{"formula": "trigonal CsTlTaCl6", "sg": "No. 156", "case": "(0001) biaxial strain, ε∥ = +3%, ε⊥ = 0", "xc": "LDA", "average DOS within approximately ±0.2 eV of the Fermi level [states/eV per atom]": 1.111}
{"formula": "Zr3Pd4P4", "sg": "I-42m", "xc": "HSE06", "remark": "doubtful: it includes the strain energy of another functional's geometry", "formation energy per atom [eV/atom]": -1.00}
{"formula": "trigonal Au3InBi", "sg": "No. 156", "case": "+3% equibiaxial strain in (0001)", "xc": "r2SCAN", "perpendicular strain ε⊥ along the (0001) normal [%]": -3.558}
{"formula": "tetragonal TaW6Ru", "sg": "No. 123", "xc": "SevenNet-0 (machine-learned potential)", "remark": "without LO-TO splitting", "top zone-centre optical mode [cm⁻¹]": 172}
{"formula": "trigonal BaSrIr2O6", "sg": "No. 156", "xc": "mBEEF", "average DOS within approximately ±0.2 eV of the Fermi level [states/eV per atom]": 0.498}
{"formula": "trigonal Sr3TiAl2O9", "sg": "No. 164", "case": "+2% strain applied along the [0001] axis", "xc": "r2SCAN", "average DOS within approximately ±0.4 eV of the Fermi level [states/eV per atom]": 0.542, "E(ε) − E(0) [meV per atom]": 3.574, "tension-positive uniaxial stress [GPa]": 5.306}
{"formula": "monoclinic In8Bi2AsP3", "sg": "No. 6", "xc": "PBEsol", "ΘD (elastic) [K]": 189.9}
{"formula": "WMn2Ge", "sg": "P4/mmm", "xc": "SCAN", "average DOS within approximately ±0.2 eV of the Fermi level [states/eV per atom]": 0.282, "average Fermi velocity [10⁵ m/s]": 4.450}